Computed values

In3Ga2P4Sb (space group Cm), (010) surface, 8.2 Å film by HSE06 hybrid DFT => E<sub>surf</sub> 0.63 J/m2
PdSnSe3 (space group C2/m), neutral Sn vacancy, 30-atom cell by HSE06 hybrid DFT (remark: doubtful) => computed width of the largest electronic gap close to E<sub>F</sub> 0.516 eV, computed HOMO-LUMO gap 0.516 eV, total spin moment m<sub>s</sub> of the cell 2 Bohr magnetons